{"formula": "B2 Be1 Ir5 Mg2", "sg": "P4/mbm", "xc": "a learned potential, quasi-harmonic to first order, on a structure that the potential relaxed and DFT didn't", "thermal expansion along c at 300 K by a learned potential [10⁻⁶/K]": 7.6}
{"formula": "Tb3Rh2Pd2In", "sg": "P4/mmm", "xc": "a learned potential, quasi-harmonic to first order, on a structure that the potential relaxed and DFT didn't", "thermal expansion along c at 300 K by a learned potential [10⁻⁶/K]": 12.3}
{"formula": "NiAlSi2P4", "sg": "I-42m", "xc": "a learned potential, quasi-harmonic to first order, on a structure that the potential relaxed and DFT didn't", "thermal expansion along c at 300 K by a learned potential [10⁻⁶/K]": 2.8}
{"formula": "Tb3 Tl2 Zn1", "sg": "P-3m1", "xc": "a learned potential, quasi-harmonic to first order, on a structure that the potential relaxed and DFT didn't", "thermal expansion along c at 300 K by a learned potential [10⁻⁶/K]": 13.0}
{"formula": "As2 Ni2 Pr1", "sg": "I4/mmm", "xc": "a learned potential, quasi-harmonic to first order, on a structure that the potential relaxed and DFT didn't", "thermal expansion along c at 300 K by a learned potential [10⁻⁶/K]": 11.4}
{"formula": "Mg1 N3 Ni3 Sr2", "sg": "Amm2", "xc": "a learned potential, quasi-harmonic to first order, on a structure that the potential relaxed and DFT didn't", "thermal expansion along c at 300 K by a learned potential [10⁻⁶/K]": 10.9}
{"formula": "B4 Cr2 Ni3", "sg": "Immm", "xc": "a learned potential, quasi-harmonic to first order, on a structure that the potential relaxed and DFT didn't", "thermal expansion along c at 300 K by a learned potential [10⁻⁶/K]": 6.8}
{"formula": "B2 Nb1 Sc1 Sn1", "sg": "P3m1", "xc": "a learned potential, quasi-harmonic to first order, on a structure that the potential relaxed and DFT didn't", "thermal expansion along c at 300 K by a learned potential [10⁻⁶/K]": 7.3}
{"formula": "I2 O15 Zn8", "sg": "P-31m", "xc": "a learned potential, quasi-harmonic to first order, on a structure that the potential relaxed and DFT didn't", "thermal expansion along c at 300 K by a learned potential [10⁻⁶/K]": 8.2}
{"formula": "Ge6 Ir7 Mg4", "sg": "Im-3m", "xc": "a learned potential, quasi-harmonic to first order, on a structure that the potential relaxed and DFT didn't", "thermal expansion along c at 300 K by a learned potential [10⁻⁶/K]": 9.3}
{"formula": "Dy2 Hg1 Sn1", "sg": "Fm-3m", "xc": "a learned potential, quasi-harmonic to first order, on a structure that the potential relaxed and DFT didn't", "thermal expansion along c at 300 K by a learned potential [10⁻⁶/K]": 15.0}
{"formula": "Al1 O8 Pt2 Sb1", "sg": "Imm2", "xc": "a learned potential, quasi-harmonic to first order, on a structure that the potential relaxed and DFT didn't", "thermal expansion along c at 300 K by a learned potential [10⁻⁶/K]": 2.5}
{"formula": "B6 Mg2 Ni9 Zr1", "sg": "C222", "xc": "a learned potential, quasi-harmonic to first order, on a structure that the potential relaxed and DFT didn't", "thermal expansion along c at 300 K by a learned potential [10⁻⁶/K]": 9.6}
{"formula": "Al1 Pd2", "sg": "Pnma", "xc": "a learned potential, quasi-harmonic to first order, on a structure that the potential relaxed and DFT didn't", "thermal expansion along c at 300 K by a learned potential [10⁻⁶/K]": 10.6}
{"formula": "BaRh2Si2", "sg": "I4/mmm", "xc": "PET-OMAD, quasi-harmonic to first order, on a structure that the potential relaxed and DFT didn't", "thermal expansion along c at 300 K by a learned potential [10⁻⁶/K]": 16.9}
{"formula": "La3 Pd3 Sb4", "sg": "I-43d", "xc": "a learned potential, quasi-harmonic to first order, on a structure that the potential relaxed and DFT didn't", "thermal expansion along c at 300 K by a learned potential [10⁻⁶/K]": 12.7}
{"formula": "In1 Li1 Sc2", "sg": "Fm-3m", "xc": "a learned potential, quasi-harmonic to first order, on a structure that the potential relaxed and DFT didn't", "thermal expansion along c at 300 K by a learned potential [10⁻⁶/K]": 12.4}
{"formula": "Ir5Zn2GaB2", "sg": "P4/mbm", "xc": "a learned potential, quasi-harmonic to first order, on a structure that the potential relaxed and DFT didn't", "thermal expansion along c at 300 K by a learned potential [10⁻⁶/K]": 7.1}
{"formula": "Ge3 Ir1 Rh4", "sg": "Pbam", "xc": "a learned potential, quasi-harmonic to first order, on a structure that the potential relaxed and DFT didn't", "thermal expansion along c at 300 K by a learned potential [10⁻⁶/K]": 16.9}
{"formula": "Sc2NbSn2B4", "sg": "P-6m2", "xc": "a learned potential, quasi-harmonic to first order, on a structure that the potential relaxed and DFT didn't", "thermal expansion along c at 300 K by a learned potential [10⁻⁶/K]": 11.4}
{"formula": "Al8 Os3 Ti1 Y2", "sg": "Cmcm", "xc": "a learned potential, quasi-harmonic to first order, on a structure that the potential relaxed and DFT didn't", "thermal expansion along c at 300 K by a learned potential [10⁻⁶/K]": 3.5}
{"formula": "La1 Mg1 Rh2", "sg": "Fm-3m", "xc": "a learned potential, quasi-harmonic to first order, on a structure that the potential relaxed and DFT didn't", "thermal expansion along c at 300 K by a learned potential [10⁻⁶/K]": 12.1}
{"formula": "B1 Ir3 Zr5", "sg": "P63/mcm", "xc": "a learned potential, quasi-harmonic to first order, on a structure that the potential relaxed and DFT didn't", "thermal expansion along c at 300 K by a learned potential [10⁻⁶/K]": 16.1}
{"formula": "LaPdSn", "sg": "Imm2", "xc": "a learned potential, quasi-harmonic to first order, on a structure that the potential relaxed and DFT didn't", "thermal expansion along c at 300 K by a learned potential [10⁻⁶/K]": 9.0}